{"compound": "Li2SrSiO4 (lithium strontium orthosilicate)", "space_group": "I-42m", "system": "(001)-oriented surface", "method": "r2SCAN", "remark": "may be polar", "E_surf [J/m^2]": 2.15}
{"compound": "Hf2ZrO6", "space_group": "Pca21", "system": "(131) surface", "method": "r2SCAN", "E_surf [J/m^2]": 1.43}
{"compound": "Ra2Ba2CuAsS3", "space_group": "P63/mmc", "system": "(11-28) surface", "method": "r2SCAN", "E_surf [J/m^2]": 0.63}
{"compound": "Ni3GaGe2Si3", "space_group": "Imm2", "system": "(101)-oriented surface, spin-restricted", "method": "r2SCAN", "E_surf [J/m^2]": 1.05}
{"compound": "GdGa18B5N24", "space_group": "P1", "system": "(132)-oriented surface", "method": "r2SCAN", "remark": "may be polar", "E_surf [J/m^2]": 1.56}
{"compound": "Mg13InTe7Se7", "space_group": "R3", "system": "(02-21)-oriented surface", "method": "r2SCAN", "E_surf [J/m^2]": 0.50}
{"compound": "Hf4CuAu3", "space_group": "Pmm2", "system": "(100)-oriented surface", "method": "PBEsol", "E_surf [J/m^2]": 1.76}
{"compound": "Mg3In4Se9", "space_group": "C2", "system": "(20-3)-oriented surface", "method": "r2SCAN+rVV10", "E_surf [J/m^2]": 0.65}
{"compound": "TlBaSnTaO6", "space_group": "F-43m", "system": "(110) surface", "method": "r2SCAN", "E_surf [J/m^2]": 1.14}
{"compound": "Zn3Ta4O13", "space_group": "P-1", "system": "(103) surface", "method": "r2SCAN", "E_surf [J/m^2]": 1.16}
{"compound": "TaGaAl2", "space_group": "I-4m2", "system": "(101)-oriented surface", "method": "r2SCAN", "E_surf [J/m^2]": 1.86}
{"compound": "BaMnO2", "space_group": "P3_121", "system": "(11-21)-oriented surface", "method": "r2SCAN+U", "remark": "may be polar", "E_surf [J/m^2]": 0.91}